[HSE06 on r2SCAN+rVV10 geometries] isolated HfO2(100) slab of 8 cation layers cleaved from the bulk polar orthorhombic Pmn21 phase, clean slab, indexed to a 3.4 × 5.1 × 3.8 Å bulk cell (remark: not checked against measurements; the k-mesh can miss a band edge): ionization energy averaged over both surfaces = 6.30 eV, electron affinity χ (two-surface average) = 1.70 eV, calculated VBM–CBM gap (counting any surface states) = 4.6 eV
[one-shot HSE06 on r2SCAN+rVV10 orbitals and geometries] free-standing (010) slab of monoclinic (P21/c) ZrO2 with 2 cation layers, nothing adsorbed on either face (remark: this method missed its lab check; it may have no barrier to the lower form; only metastable; the k-mesh can miss a band edge): ionization energy (IE) from the bulk VBM to the higher of the two faces' vacuum levels = 8.33 eV, ionisation potential from the bulk valence band maximum at the lower-vacuum-level face = 8.29 eV
[r2SCAN+rVV10] substrate-free ultrathin film of anatase-type TiO2 (parent space group I41/amd, (100) orientation, 8 cation layers), εxx = εyy = +2%, clean slab (remark: not checked against measurements; the k-mesh can miss a band edge): ionization energy averaged over both surfaces = 7.39 eV, electron affinity χ (two-surface average) = 4.75 eV, calculated VBM–CBM gap (counting any surface states) = 2.6 eV
[r2SCAN+rVV10] free-standing (-111) slab of monoclinic (P21/c) Hf0.5Zr0.5O2 with 5 cation layers, 44 Å² in-plane cell with alternate Hf and Zr layers, 1 O replaced by 1 × 2 Cl at each of the two surfaces (remark: the same calculation in HSE06 missed its lab check; the k-mesh can miss a band edge): ionization energy (IE) from the bulk VBM to the higher of the two faces' vacuum levels = 8.07 eV, ionisation potential from the bulk valence band maximum at the lower-vacuum-level face = 8.04 eV
[r2SCAN+rVV10] a free-standing (100) film of 8 cation layers cut from rock salt (Fm-3m) MgO, 2×2 cell, with 2 × (O replaced by NH) on each face per 35 Å² cell (remark: not checked against measurements; sensitive to the arrangement of H; the k-mesh can miss a band edge): ionization energy averaged over both surfaces = 4.28 eV, electron affinity χ (two-surface average) = 1.04 eV, calculated VBM–CBM gap (counting any surface states) = 3.2 eV
[r2SCAN+rVV10] free-standing (110) film of 16 cation layers cut from zinc blende (F-43m) GaN, clean slab, indexed to a 4.5 × 4.5 × 4.5 Å bulk cell (remark: the same calculation in HSE06 missed its lab check; the k-mesh can miss a band edge): average bulk-referenced IP of the two surfaces = 6.14 eV
[one-shot HSE06 on r2SCAN+rVV10 orbitals and geometries] 5-cation-layer α-Al2O3(11-20) slab (corundum, R-3c) in vacuum, clean slab, indexed to a 4.8 × 4.8 × 13.0 Å bulk cell (remark: not checked against measurements; the k-mesh can miss a band edge): ionization energy averaged over both surfaces = 8.11 eV, electron affinity χ (two-surface average) = 3.07 eV, calculated VBM–CBM gap (counting any surface states) = 5.0 eV